crystal & space group & system & functional & remark & result \\
\hline
wurtzite AlN with Zn on 8.33% of the cation sites and Zr on 8.33% of the cation sites & - & (0001) film at +1% biaxial strain, one quasi-random Al40Zn4Zr4N48 cell, lowest unconstrained path found for polarization reversal in 48 formula units & r2SCAN & not checked against measurements & switching barrier 78.0 meV per formula unit \\
α-Al$_{2}$O$_{3}$(0001) with a hydroxylated surface: terminal OH 5.1 nm⁻², bridging OH 5.1 nm⁻² & - & reaction O-H* + SiH3(NiPr2) → O-SiH3* + HNiPr2 (first ligand exchange), 1.37 nm² cell & r2SCAN+rVV10 & - & length of the new Si-O bond in the product 1.62 Å \\
MoF$_{6}$ adsorbed on Mo(321) already carrying 5.4 CH$_{3}$ adsorbates per square nanometre & - & 1.11 nm² cell & r2SCAN+rVV10//rev-vdW-DF2 & the same calculation in rev-vdW-DF2 missed its lab check on clean surfaces; it may split as it lands & adsorption energy (negative if bound) -4.20 eV \\
iridium oxide & P4$_{2}$/mnm & B$_\text{i}$ diffusion & r2SCAN+rVV10 on rescaled r2SCAN geometries & not checked against measurements & migration barrier for diffusion in three dimensions (without zero-point energy) 2.99 eV; migration barrier for diffusion in three dimensions (with zero-point energy from r2SCAN) 2.96 eV \\
β-Si3N4(0001) with 6.0 NH2 and 6.0 NH per nm² & - & N atom (in a molecule with no bond to the surface; bonded to 2 N; accepting an H bond from N) of intact adsorbed benzotriazole, coverage 0.67 per nm² & r2SCAN ΔSCF on r2SCAN+rVV10 geometries & its lab check passed, but had no case like this & core-level N 1s binding energy (from the vacuum level of the adsorbate-free surface, calibrated to one measured line) 404.47 eV; core-level N 1s binding-energy shift (relative to the substrate's own line) 4.05 eV; initial-state part of the N 1s shift (relative to the substrate's own line) 3.52 eV; final-state (screening) part of the N 1s shift (relative to the substrate's own line) 0.53 eV \\
the reaction TiCpCl3* → TiCpCl2* + Cl* on Si-terminated C54-TiSi2(111) precovered with 7.3 CH3 per nm² & - & 1.36 nm² cell & harmonic transition-state theory on rev-vdW-DF2 & this method missed its lab check on clean surfaces' barriers; the barrier may be too high, as the path starts above the reactants' lowest state; the surface itself rearranges; counts from the reactant's rearranged layer; the top may be too high, as its layer is in a higher form than the reactant's; may include a further rebuilding of the surface; may be too fast, as any rise to the separated fragments isn't counted & log10 of the reaction probability per collision from the gas (300 °C, if the layer doesn't block it) -9.9 \\
dissociation of adsorbed HF into adsorbed F and H on the Si-terminated (112) surface of tetragonal MoSi$_{2}$ precovered with 9.7 F per nm² & - & 1.24 nm² cell & r2SCAN+rVV10//rev-vdW-DF2 & not checked against measurements; the surface itself rearranges; may include a further rebuilding of the surface & reaction energy (each species adsorbed separately) -0.79 eV \\
short-circuited capacitor of tetragonal P4mm PbTiO$_{3}$(001) with Ru-terminated RuAl(001) electrodes & - & 16 cation planes thick, ending in TiO2 below and PbO above, CsCl-type RuAl strained to fit the film, abrupt single-domain model, polarized toward the top interface & r2SCAN+rVV10 & not checked against measurements; the electrode is strained by up to 8.0% & out-of-plane zero-field polarization of the structure in the film's middle 89.8 μC/cm²; electric displacement field in the film's middle 89.2 μC/cm²; out-of-plane strain in the film's middle (relative to the bulk at the same in-plane lattice) -0.2 % \\
N$_{2}$O(ad) → N$_{2}$(ad) + O(ad) on EtCp/Rh(111) (EtCp precoverage 1.9 × 10¹⁴ cm⁻²) & - & 1.57 nm² cell & harmonic transition-state theory on RPBE//rev-vdW-DF2 & no saddle was found on the path & log10 of the backward rate constant in s⁻¹ (300 °C, per site at unit coverages) -9.7; log10 of the reaction probability per collision from the gas (300 °C, if the layer doesn't block it) -5.5 \\
interstitial oxygen close to the interface of a-HfO$_{2}$ on 1L WS$_{2}$ & - & 0.1 Å into the monolayer WS2 from interface 1, bonded to 1 S at charge 0, bonded to 1 H + 1 Hf at charge -2 & TASK & one site in one model; the defect moves or rebonds away from this site; the same calculation in HSE06 missed its lab check & transition level above valence band of monolayer WS2 (0/-2) 1.11 eV \\
O-covered W(110) (0.50 ML, threefold sites, 2×1) & - & surface W atom (bonded to 2 O and 10 W, and to O of the adsorbate; 1.1 Å below the adsorbate-free surface's top heavy atom) beside the adsorbed product of the step MeOH → OMe* + H* (MeOH dissociates at a bond to H), coverage 0.88 per nm² & RPBE ΔSCF on r2SCAN+rVV10 geometries & its lab check passed, but had no case like this; the product may have lower forms & core-level W 4f7/2 binding energy (from the Fermi level, calibrated to one measured line) 31.90 eV; core-level W 4f7/2 binding-energy shift (relative to the substrate's own line) 0.51 eV \\
[Cu(CN)$_{2}$(H$_{2}$O)]⁻(aq) & - & T-shaped, singlet, ligand bound by 2 C; ligand, in any protonation state: cyanide & ωB97M-V/SMD//B3LYP-D4 with no outer waters & - & intrinsic atomic orbital charge on Cu 0.60 e; mean intrinsic atomic orbital charge per CN ligand -0.81 e; intrinsic atomic orbital charge on the water ligand 0.03 e; intrinsic atomic orbital charge on the most positive H 0.419 e \\
Ge(100)-(2×1), with one Cl on each dimer atom & - & one impact of a neutral 25 eV Ar atom, incident along the normal, aimed at a point 0.1 Å from the highest atom, which is Cl, on a line that passes 0.10 Å from Cl 2.0 Å above the top and 0.69 Å from Ge at the top, slab at 0 K, depths below the host's highest atom, negative above it & r2SCAN molecular dynamics & one trajectory, not a mean & kinetic energy of the slab (at 1.2 fs) 0.00 eV; kinetic energy of the slab (at 7.1 fs) 0.00 eV; kinetic energy of the slab (at 13 fs) 0.01 eV; kinetic energy of the slab (at 19.3 fs) 0.57 eV; kinetic energy of the slab (at 25.9 fs) 6.90 eV; kinetic energy of the slab (at 40.2 fs) 20.02 eV \\
ordered Hf$_{0.5}$Zr$_{0.5}$O$_{2}$ & Pc & N at an interstitial site (N$_\text{i}$), net spin 0 μB at charge +5 and 1 μB at charge +4, in a metastable form at charge +5 & HISS & a lower electronic state was found; one charge is never the lowest (negative U); an unsure charge correction; a lower structure may be missing; the host also self-traps holes; such values missed their lab check & vertical photoionization energy (hole release from charge +5) 2.27 eV \\
freestanding Hf$_{0.5}$Zr$_{0.5}$O$_{2}$ membrane with (111) faces and 6 cation layers, derived from the polar oIII polymorph (Pca2_1) & - & polar axis c, Hf and Zr in alternate planes, 1×2 cell, with 2 × (OH⁻ added on the positive face and H⁺ added on the negative face), doped with 2 La for Hf and 1 O vacancy per 91 Å² cell, dopants in the outermost cation layer at the polarization's positive face & r2SCAN+rVV10 & this method missed its lab check; includes a lasting rearrangement of the host & segregation energy from the film's middle (negative if favorable) -2.336 eV per La \\
gaseous LaEt2(NH2) & - & name: amidodiethyllanthanum & binary-encounter-Bethe (BEB) theory on G0W0 levels//ωB97X-D3(BJ) & not checked against measurements & electron-impact ionization rate coefficient (Maxwellian electrons, kT = 2 eV) 1.7e-15 m³/s; electron-impact ionization rate coefficient (Maxwellian electrons, kT = 3 eV) 9.1e-15 m³/s; electron-impact ionization rate coefficient (Maxwellian electrons, kT = 5 eV) 4.4e-14 m³/s; electron-impact ionization rate coefficient (Maxwellian electrons, kT = 10 eV) 1.9e-13 m³/s \\